First-principles data

| Formula | Symmetry | System | Method | Remark | Result |
|---|---|---|---|---|---|
| clean Ir(111) | - | ordered monolayer of the amine C6H7N (R-NH2 → RNH2*, R = phenyl), Γ = 4.49 molecules nm⁻², 2/cell | rev-vdW-DF2 | this kind of calculation missed its lab check; such changes were mostly too negative; not every molecule is bonded to the surface | change in work function after coating (Δφ) -2.05 eV |
| reaction Mo(C6H6)* → Mo(cyclo[CCHCHCHCHCH])* + H* on Mo(321) | - | - | rev-vdW-DF2 | the barrier may be too low, as DFT didn't follow the whole path | stretched C-H bond length in the TS geometry (bond breaking) 1.72 Å; absolute value of the transition-state imaginary frequency, frozen slab 764 cm^-1; q_Bader(ads) at the TS -1.07 e; zero-point energy correction to the forward activation energy -0.14 eV |
| theta-Al2O3 | C2/m | Hf on Al's site next to interstitial H, charge -1, Cs symmetry, local vibrational mode: the highest of 3 | RPBE at r2SCAN's lattice | - | harmonic frequency calculated in the 100-atom host supercell with one k-point 1700 cm^-1 |
| Ge(100)-(2×1):H, one H per surface dimer atom | - | reaction Ge-H* + SiH(NMe2)3 → Ge-NMe2* + SiH2(NMe2)2 (ligand's swap with surface hydrogen), in-plane supercell area 1.28 nm² | r2SCAN+rVV10 | not checked against measurements; a lower path may exist | forward reaction barrier from the adsorbed state 1.36 eV; apparent barrier referenced to separated reactants 0.80 eV; reverse activation energy from the adsorbed products 0.67 eV; overall reaction barrier, maximum energy rise from any state to a subsequent state, including product desorption 1.36 eV |
| N on O's site near the interface of SiO2 on the polar faces of Al0.25Ga0.75N | - | 1.1 Å into the amorphous SiO2 from interface 1, the metal face, (0001), of Al0.25Ga0.75N against SiO2, at a site bonded to 1 Al + 1 Si | DFT (r2SCAN) | one site in one model; the same calculation in HSE06 missed its lab check | Fermi level position above the Al0.25Ga0.75N VBM where the stable charge state changes between +2 and +1 0.08 eV; Fermi level position above the Al0.25Ga0.75N VBM where the stable charge state changes between +1 and 0 0.89 eV; Fermi level position above the Al0.25Ga0.75N VBM where the stable charge state changes between 0 and -1 2.13 eV |
| Si(100) 2×1 with both atoms of every dimer bearing one H, after 5.1 HF per nm² have adsorbed | - | removal of one surface atom as SiF4(g), 1.18 nm² slab cell | r2SCAN+rVV10 | not checked against measurements; a rebuilt layer, which a real surface needn't reach; an upper bound | minimum removal energy over the sites sampled, any ligands coming from the surface 2.51 eV |
| alpha-cristobalite SiO2 (101) surface carrying 4.9 × 10¹⁴ single silanols/cm² | - | band of the C-H stretch of CH bonded to two C and Ir (mixed with the antisymmetric C-H stretch of CH2 bonded to two C; 5 modes per cell) at the reacting site after the step O-H* + Ir(EtCp)(cod) → O-Ir(cod)* + EtCpH (cod = 1,5-cyclooctadiene), 1.6 nm² per periodic cell | r2SCAN+rVV10 | not checked against measurements; the product may have lower forms | IR intensity per cell from the dynamic dipole normal to the surface 13 km/mol |
| zircon-type ZrSiO4 | - | Y_Zr defect, charge state -1 | DFT (r2SCAN) | - | O Bader charge (mean of 4 atoms, 2.2 Å from defect centre) -1.51 e; O Bader charge (mean of 4 atoms, 2.4 Å from defect centre) -1.51 e; Si Bader charge (mean of 2 atoms, 3.0 Å from defect centre) 3.19 e; Zr Bader charge (mean of 4 atoms, 3.6 Å from defect centre) 2.75 e; Bader charge of one Si atom 3.7 Å from the defect center 3.18 e |
| molybdenum disilicide | I4/mmm | vacancy-assisted scandium migration, occupying the Mo lattice site, associated with a missing Mo atom | optB86b-vdW on r2SCAN geometries | not checked against measurements; an upper bound; activation energies built on it missed their lab check | migration barrier within the (001) plane 5.84 eV; Em (3D), upper bound 8.36 eV; highest saddle-point energy for solute jumps, relative to the most stable solute–vacancy pair 3.03 eV |
| an adatom of Sc on free-standing monolayer 2H-MoSe2 | - | - | hybrid DFT (HSE06) | the same atoms are lower as another defect; not checked against measurements | binding energy of the free neutral atom to the sheet (positive if bound) 1.20 eV |
| three-coordinated Si defect (2 × Si, 1 × O neighbors) near the interface of Si(001) with HfSiO4 | - | 0.7 Å into the Si from interface 1, the upper (001) face of Si against HfSiO4, total charge 0, reaction: among the atoms of Si• + HCl, a step that breaks O-Hf and O-H and forms Si-H and Si-Cl | r2SCAN+rVV10 | one path at one site in one model; a more direct path may be much lower; not checked against measurements | transition-state energy relative to the isolated neutral dangling bond and gas-phase HCl 0.72 eV |
| P42/nmc tetragonal Hf0.5Zr0.5O2 containing 3.12% barium and 6.25% tantalum on the metal sites | - | zero pressure, one Zr15Hf14Ta2BaO64 SQS | HSE06 on r2SCAN+rVV10 geometries | the same calculation in r2SCAN+rVV10 missed its lab check; the tetragonal cell is distorted, and is tetragonal only on average | energy difference from the polar Pca2_1 phase, E − E(Pca2_1) 28.5 meV per formula unit |
| diffusion of the interstitial N along the coincidence interface of RuAl(110) with O-terminated α-quartz SiO2(0001) | - | 10:6 surface unit cells, twist angle 0°, in-plane strain in SiO2 of 1.1% and -1% | DFT-PBEsol | the same calculation in r2SCAN missed its lab check; an idealized interface; not relaxed in its magnetic state; the interface was relaxed in a higher electronic state | energy barrier to migration along [001] 1.84 eV; energy barrier to migration along [1-10] 1.84 eV; minimum migration barrier over directions, relative to the bulk value 0.04 eV; migration barrier in the easiest direction minus the bulk's, plus the segregation energy -1.34 eV |
| reaction Pt(CH3)3(Cp)* → Pt(CH3)2(Cp)* + CH3* on Si-terminated PtSi(011) (axes b < a < c) precovered with 17.7 Pt per nm² | - | slab cell with a surface area of 1.58 nm² | rev-vdW-DF2 | the barrier may be far too high, as the path may not begin at the reactant's lowest pose | stretched Pt-C bond length in the TS geometry (bond breaking) 2.21 Å; absolute value of the transition-state imaginary frequency, frozen slab 306 cm^-1; q_Bader(ads) at the TS 0.28 e; zero-point energy correction to the forward activation energy -0.11 eV |
| Si2H6* → SiH3SiH2* + H* on I-precovered, Si-terminated NbSi2(10-12) (5.2 I/nm²) | - | slab cell with a surface area of 1.53 nm² | rev-vdW-DF2 | this method missed its lab check on clean surfaces' barriers; the surface itself rearranges; an adsorbed state may be short-lived; the layer rearranges into a higher form than its reference, and a lower one may exist; no saddle, as the path falls straight to the products; the top lies below the separated reactants or products | barrier along the proposed path, relative to the adsorbed reactant -0.03 eV |
| magnesium oxide | Fm-3m | B_Mg–F_O pair, charge -1, spin 1/2, about Cs symmetry, nucleus: Mg with 5 O at 2.02 to 2.42 Å and 1 B at 2.25 Å, 2.25 Å from the atom with the most spin | hybrid DFT (HSE06) | the isotropic part lacks core polarization | ²⁵Mg Fermi contact term a_iso -49.7 MHz; b(²⁵Mg) = (A∥ − a)/2 -2.38 MHz |